Computed values

Formula & Case & Method & Remark & Nuclear quadrupole coupling constant C_Q of ⁶⁷Zn [MHz] \\
\hline
amorphous InGaZnO$_4$ quenched at 270 K/ps & Zn atom (bonded to 4 O; 3.99 Å from the defect) at an O vacancy holding two H (charge 0; as two H on metals; the missing O was bonded to 1 In, 1 Ga and 2 Zn; nearest metals Ga at 1.9 Å, Zn at 2.1 Å, Zn at 3.1 Å, In at 3.3 Å and In at 3.4 Å) & HSE06 on r²SCAN geometries & such values missed their lab check; a learned potential made the glass; includes a lasting rearrangement of the glass & -15.7 \\